DFT results

PBEsol run on Sn2GeC in P-4m2 finished: density of states within about 0.2 eV of the Fermi energy = 0.174 states/eV per atom, mean magnitude of the group velocity on the Fermi surface = 3.695 10⁵ m/s, G_VRH = 39.13 GPa, E_VRH = 100.7 GPa, elastic stiffness coefficient c11 = 126.3 GPa, elastic stiffness coefficient c12 = 52.53 GPa
SCAN run on TiTaCN in R3m finished: density of states within about 0.2 eV of the Fermi energy = 0.315 states/eV per atom, mean magnitude of the group velocity on the Fermi surface = 7.042 10⁵ m/s
PBE run on Nb2TaC3 in Immm, lattice fixed to that of TaNb2N3 finished: density of states within about 0.2 eV of the Fermi energy = 0.320 states/eV per atom
PBE run on VNbN2 in P3m1 finished: density of states within about 0.2 eV of the Fermi energy = 0.560 states/eV per atom, mean magnitude of the group velocity on the Fermi surface = 2.610 10⁵ m/s, directionally averaged bare plasma frequency = 3.143 eV, in-plane Drude plasma frequency = 3.122 eV, bare c-axis plasma frequency ωp,c = 3.184 eV, (ρλ)_avg over directions = 15.39 10⁻¹⁶ Ω m²
SCAN run on Re7W in P2/m, lattice fixed to that of WMo7 (remark: doubtful: a control may not isolate what it is meant to, or may not be quite as described) finished: density of states within about 0.2 eV of the Fermi energy = 0.862 states/eV per atom
PW91 run on RuNb in R-3m finished: density of states within about 0.2 eV of the Fermi energy = 1.243 states/eV per atom, mean magnitude of the group velocity on the Fermi surface = 4.338 10⁵ m/s
PBEsol run on SnSeTe, free-standing 2D crystal, isotropic in-plane strain of +1.2% finished: density of states within about 0.2 eV of the Fermi energy = 0.368 states/eV per atom, strain-induced change in total energy = 2.580 meV/atom, average in-plane stress σ2D (+ tensile, − compressive) = 0.796 N/m
r2SCAN run on TaCoSe2Te2 in P-6m2 finished: density of states within about 0.2 eV of the Fermi energy = 0.718 states/eV per atom
PBEsol run on PdNi3Si4 in Amm2 finished: density of states within about 0.2 eV of the Fermi energy = 0.276 states/eV per atom
PBEsol run on CuNiSn2 in P-3m1 finished: density of states within about 0.2 eV of the Fermi energy = 0.399 states/eV per atom, mean magnitude of the group velocity on the Fermi surface = 8.434 10⁵ m/s
PBE run on NiCo5Nb2Ti2 in P4/mmm, under uniaxial strain of +0.75% in the [110] direction finished: density of states within about 0.2 eV of the Fermi energy = 1.083 states/eV per atom, near-EF spin polarization = 13.98 %, maximum spin magnetic moment on a single atom = 1.137 μ_B, strain-induced change in total energy = 0.458 meV/atom, applied uniaxial stress (σ > 0 for tension) = 1.470 GPa
r2SCAN run on Hf2NbTi2C5 in R3m finished: density of states within about 0.2 eV of the Fermi energy = 0.215 states/eV per atom